A H interstitial defect neighboring Hf-site Mg in monoclinic HfO2 (charge 0, spin 1/2, about C1 symmetry, nucleus: O with 2 Hf at 2.06 to 2.10 Å and 1 O at 2.34 Å, with the most spin) was studied in r2SCAN on HSE06 geometries (remark: this charge is never the stable one; in a test radical the isotropic part was over 25% off the all-electron value), where its a_iso(¹⁷O) equals -81.4 MHz and its anisotropic ¹⁷O hyperfine coupling constant b (A∥ = a + 2b) equals -99.1 MHz.
Within PBEsol + harmonic transition-state theory on rescaled r2SCAN geometries and vibrations, interstitial H (H_i) diffusion in TiAl3 in I4/mmm (without tunneling correction, along the fastest diffusion direction, parallel to the (001) plane, p(H2) = 1 bar, dilute-solution approximation, compound formation ignored) (remark: not checked against measurements) is found to have a base-10 logarithm of the permeability in atoms per meter per second at 100 °C of 13.2, a base-10 logarithm of the permeability in atoms per meter per second at 400 °C of 15.9 and a base-10 logarithm of the permeability in atoms per meter per second at 800 °C of 17.2.
Within transition-state theory on ωB97M-V//r2SCAN+rVV10 with a CCSD(T) cluster correction, the etch step (*Si)SiF3 + HCl(g) → *SiH + SiClF3(g) (HCl breaking the last Si-Si back bond; once the site has reacted with 2 HF) on Si(100)-(2×1) slab fully H-capped at the dimers, one H per dimer atom (surface area of 1.18 nm² per cell) (remark: r2SCAN+rVV10 missed its lab check on barriers; a lower path may exist; other bonds change too) is found to have a log10 of the pseudo-first-order rate constant in s⁻¹ per free site, from the gas at 1 Torr and 25 °C of -30.2, a log10 of the pseudo-first-order rate constant in s⁻¹ per free site, from the gas at 1 Torr and 250 °C of -16.2, a log10 of the pseudo-first-order rate constant in s⁻¹ per free site, from the gas at 1 Torr and 600 °C of -8.6, a log10(k/s⁻¹) from the adsorbed state at 25 °C of -23.8 and a log10(k/s⁻¹) from the adsorbed state at 250 °C of -8.8.
A silicon–germanium divacancy in zinc blende Si0.5Ge0.5 in F-43m (an ordered alloy, charge +1, spin 1/2, about Cs symmetry, nucleus: Si with 4 Ge at 2.39 to 2.42 Å, 3.94 Å from the atom with the most spin, mean of 2 alike) was studied in hybrid DFT (HSE06) (remark: the isotropic part lacks core polarization), where its ²⁹Si HFC Axx (principal value of smallest magnitude) equals -18.6 MHz, its intermediate-magnitude principal value of the ²⁹Si hyperfine tensor equals -19.3 MHz and its largest-magnitude principal value of the ²⁹Si hyperfine tensor equals -28.6 MHz.
EtSH adsorbed on bare α-MoO3(010) (coverage 0.77 per nm², intact) was studied in RPBE-D3//r2SCAN+rVV10 (remark: not checked against measurements; the gap nearly closes, so it's sensitive to the cell and method), where its ΔE_ads (negative means binding) equals -0.28 eV.
Within LAK on r2SCAN geometries, GaN (P63mc) with Mg on 2.78% of the Ga sites (1.2×10²¹ cm⁻³) (periodic array of neutral dopants, at the undoped r2SCAN lattice, no spin-orbit coupling) (remark: not checked against measurements) is found to have an EV − EF (undoped host with the same number of holes in jellium) of 0.159 eV.
Within ωB97M-V/C-PCM//B3LYP-D4, aqueous-phase scission of the gallium–phosphorus bond in Ga(OH)2(H2O)-PH2 (a molecular model for GaP) by the HF2⁻ ion (explicit solvation by 3 further H2O, 1 mol dm⁻³ etchant, mechanism in which the metal first coordinates the new ligand) (remark: this method missed its lab check; includes the metal's uptake of water; the metal may hold too few waters) is found to have a reactant-complex free energy at 25 °C, referenced to the free reactants of -11.6 kJ/mol, a ΔG_TS1 referenced to the separate reactants (Ga–F bond making and H transfer, T = 25 °C) of 14.6 kJ/mol, a free-energy difference at 25 °C (first intermediate, with the bond intact and a non-water entering group attached to the metal, minus separated reactants) of -27.5 kJ/mol, a free energy of the hydrogen-transfer transition state TS2 with respect to the isolated reactants at 25 °C of 28.9 kJ/mol, a G_rel of intermediate 2 after coordination of a new non-water ligand to the metal and before bond cleavage (25 °C, reference: separated reactants) of -13.1 kJ/mol and a ΔG of the product complex vs. separated reactants (25 °C) of -56.4 kJ/mol.
The reaction Ti-O + H2O → Ti-OH + H-O of one molecule with one Ti-O bond in amorphous phase of TiSi2O6 (local environment of one typical 1.8 Å bond: 5 O around the attacked Ti, 1 Si and 1 Ti on the leaving O, whose remaining bond makes 123° with that bond) was studied in PBE0-D3(BJ) on r2SCAN+rVV10 geometries (remark: the same calculation in r2SCAN+rVV10 missed its lab check on reaction energies; a learned potential made the glass; other bonds change too; the search is unsure in glasses with a metal; the attacked bond doesn't fully break), where its reaction energy relative to the gas-phase molecule and the pristine glass (negative = exothermic) equals 0.01 eV.
the (10-10) surface of wurtzite ZnO with 0.7 HF per nm² adsorbed on the bare surface (surface area of 1.34 nm² per cell) was studied in r2SCAN+rVV10, where its q_O from Bader analysis before modification, averaged over surface O that will bond to 1 added H equals -1.24 e, its final-state mean Bader charge of surface oxygen bonded to 1 added H equals -1.25 e, its average initial length of the O–Zn back bonds left unbroken by the modification, for surface O atoms that bond to 1 added H equals 1.885 Å and its mean d(O–Zn) of intact back bonds, post-modification, surface O with 1 added H equals 2.042 Å.
Interstitial Au in α-quartz SiO2 in P3221 (charge +2, spin 1/2, about C2 symmetry, nucleus: O with 2 Si at 1.62 to 1.66 Å, 2.58 Å from the atom with the most spin, mean of 2 alike) was studied in hybrid DFT (HSE06), where its ¹⁷O A-tensor eigenvalue of smallest magnitude equals -16.5 MHz, its oxygen-17 hyperfine interaction tensor eigenvalue with the middle absolute value equals -16.6 MHz, its principal component of A(¹⁷O) with the largest absolute value equals -33.7 MHz and its core correction A1c to the ¹⁷O Fermi-contact hyperfine coupling equals 4.23 MHz.
the polar Pca2₁ phase of HfO2 with 3.12 cat.% Ba and compensating vacancies on 1.56% of O sites ((111)-oriented film, ε = -3% (biaxial), one Hf31BaO63 special quasirandom structure, monodomain, x1 along the long cell axis, x3 along P referenced to fluorite) was studied in DFT (r2SCAN) (remark: not checked against measurements), where its second-order elastic constant C11 equals 435 GPa, its second-order elastic constant C22 equals 395 GPa, its second-order elastic constant C33 equals 383 GPa, its second-order elastic constant C23 equals 131 GPa, its second-order elastic constant C13 equals 137 GPa and its second-order elastic constant C12 equals 174 GPa.
Within r2SCAN+rVV10, single Mg atom on suspended single-layer GaSe with one V_Se in the top face (adsorption site on approach from below) is found to have a Bader charge of Mg of 1.61 e, a site-projected moment of Mg (Hirshfeld scheme) of 0.00 μ_B, a total magnetization of 0 μ_B and a shortest Mg–Se distance d_min of 2.46 Å.
Within HSE06 on r2SCAN geometries, a Ga atom (bonded to 4 O; to 5 O without the defect; 2.54 Å from the defect) at an O vacancy holding one H (charge -1; as H on metal; the missing O was bonded to 2 In, 1 Ga and 1 Zn; nearest metals Zn at 1.9 Å, In at 2.0 Å, In at 2.5 Å, Ga at 2.6 Å and Zn at 3.2 Å) in amorphous In-Ga-Zn-O (In:Ga:Zn = 2:1:2) (remark: such values missed their lab check; a learned potential made the glass; metals trap two of the electrons, and in HSE06 such forms are almost never as stable as charge +1) is found to have a ⁷¹Ga QCC (C_Q) of -23.5 MHz.
A Ga atom (bonded to 4 O; 2.32 Å from the defect) at an O vacancy holding one H (charge +1; as H on metal; the missing O was bonded to 3 Ga; nearest metals Ga at 1.8 Å, Ga at 2.0 Å, Ga at 2.3 Å, Ga at 3.3 Å and Zn at 3.4 Å) in non-crystalline Ga-Zn oxide of metal composition Ga:Zn = 2:1 was studied in DFT (r2SCAN) (remark: not checked against measurements; a learned potential made the glass; without the cell's charged background, about 0.2 eV higher per unit of positive charge; with the core hole its sign may differ), where its initial-state chemical shift of the Ga 1s binding energy from its mean in the defect-free film equals 1.32 eV and its initial-state Ga 1s core-level shift (CLS) from the same atom's binding energy in the pristine structure equals 0.57 eV.
An O atom (bonded to 2 Ga and 1 Zn; 3.34 Å from the defect) at interstitial H (charge +1; as a hydroxyl; nearest metals Ga at 2.3 Å, Ga at 2.4 Å, Ga at 2.5 Å, Ga at 2.5 Å and Ga at 3.1 Å) in non-crystalline Ga-Zn oxide of metal composition Ga:Zn = 5:1 was studied in LAK on r2SCAN geometries (remark: such values missed their lab check; a learned potential made the glass), where its ¹⁷O NMR quadrupolar coupling parameter C_Q equals 4.82 MHz.
the reaction SiI2* → SiI* + I* on Ni/Si-terminated NiSi(111) was studied in optB88-vdW//rev-vdW-DF2 (remark: the same calculation in rev-vdW-DF2 missed its lab check; the surface itself rearranges; a bond is so stretched that an adsorbate may be little more than its pieces; the saddle has no imaginary mode on a rigid slab; the barrier may be too low, as DFT didn't follow the whole path), where its activation barrier relative to the adsorbed reactant equals 0.04 eV.